formula & symmetry & case & theory & mean lattice thermal conductivity at 300 K by the Boltzmann equation in r2SCAN [W/(m K)] & lattice thermal conductivity in its worst direction at 300 K by the Boltzmann equation in r2SCAN [W/(m K)] & ratio of the best direction's lattice thermal conductivity to the worst's at 300 K by the Boltzmann equation in r2SCAN & mean width of the phonons, as a share of their frequency, at 300 K by the Boltzmann equation in r2SCAN [%] & share of the lattice thermal conductivity that is tunnelling between modes at 300 K by the Boltzmann equation in r2SCAN [%] & mean lattice thermal conductivity in r2SCAN at 300 K in grains of 20 nm [W/(m K)] \\
\hline
Al1 O4 Sb1 & Cmmm, no. 65 & temperature: 300, grain: 20 & Boltzmann equation in r2SCAN & 43.90 & 27.70 & 2.11 & 0.76 & 0.62 & 12.5 \\